{"formula": "amorphous ternary oxide containing gallium and zinc in a mole ratio of 2 to 1", "case": "Ga atom (bonded to 4 O; 3.90 Å from the defect) at interstitial H (charge -1; as H on metal; nearest metals Ga at 1.5 Å, Ga at 3.3 Å, Zn at 3.3 Å, Ga at 3.3 Å and Ga at 3.4 Å)", "xc": "HSE06 on r2SCAN geometries", "remark": "such values missed their lab check; a learned potential made the glass; usually not the lowest form at this charge; includes a lasting rearrangement of the glass", "quadrupole coupling C_Q of ⁷¹Ga [MHz]": 19.9}
{"formula": "H-terminated 4H-SiC(0001) (one H per surface Si atom)", "case": "band of the rock of CH3 bonded to N (mixed with the antisymmetric N-C stretch of CH3 bonded to N; the 3rd highest in wavenumber of 3 such; 6 modes per cell) at the reacting site after the step Si-H* + Hf(NMe2)4 → Si-Hf(NMe2)3* + HNMe2, 1.0 nm² cell", "xc": "PBEsol", "remark": "not checked against measurements; the product may have lower forms; rough, from few k-points", "infrared intensity (per cell, summed over both in-plane directions) [km/mol]": 17}